When adsorbed atomic N on the (100) surface of Cu (Fm-3m) (unreconstructed, with the step along [011], on the vicinal (9 -1 1) surface with terraces 11.4 Å wide, one N per 7.6 Å of step, with N at the step, bonded to 2 Cu of the step's edge and 2 Cu of the terrace) is calculated with RPBE on rescaled PBEsol geometries (remark: not checked against measurements), the E − E(most stable terrace site) is 0.05 eV. We ran r²SCAN+rVV10 on rescaled PBEsol geometries on atomic fluorine adsorbed on the (0001) surface of hexagonal Ru (ruthenium) (P6₃/mmc) (unreconstructed vicinal (011̄9) surface, close-packed B steps (triangular microfacet) alternating with A steps, mean terrace width 10.5 Å, F adsorbed in an hcp hollow site at the terrace center, bound to 3 terrace Ru atoms, one F per 8.1 Å of step length) (remark: not checked against measurements) and found that its E − E(most stable terrace site) is 0.11 eV.